Calculated properties

According to rev-vdW-DF2//r2SCAN+rVV10, SiH2I2 adsorbed on silanol-terminated α-cristobalite SiO2(101), 4.9 single (non-geminal) silanols per nm² (coverage 0.61 per nm², intact) (remark: the same calculation in r2SCAN+rVV10 missed its lab check) has an adsorption energy (negative if bound) of -0.44 eV.